Computed values

LiBeN [P4/nmm, no. 129] / DFT-r2SCAN / static permittivity 21.2
indium trifluoride [R-3c, no. 167] / DFT-r2SCAN / static permittivity 6.1
Na3Li5Si2O8 [C2/c, no. 15] / DFT-r2SCAN / static permittivity 9.2
Rb2LiYF6 [Fm-3m, no. 225] / DFT-r2SCAN / static permittivity 8.5
Cu2SiSe3 [Cc, no. 9] / DFT-r2SCAN / static permittivity 12.3
Na2SrPb2Te4 [R-3m, no. 166] / DFT-r2SCAN / static permittivity 32.3
K2Nb2Si3O12 [C2/c] / DFT-r2SCAN / static permittivity 12.3
2H-cadmium diiodide / DFT-r2SCAN / static permittivity 9.7; vs measured: CdI2 (phase not stated): static permittivity 5.4 (along c, infrared reflectivity)